Calculated properties

Task: estimate the LDA (charged gate) result for H|Si1Ge1|F at +0.27% strain with 19.35×10¹² holes per cm².
Answer: Stark-induced change in the band gap -35 meV and capacitance-equivalent oxide thickness 1.75 nm

Task: estimate the LDA (charged gate) result for NC|Si2|CN at +2% strain with 20×10¹² holes per cm².
Answer: Stark-induced change in the band gap -2 meV, gate electrode voltage -5.85 V and capacitance-equivalent oxide thickness 1.65 nm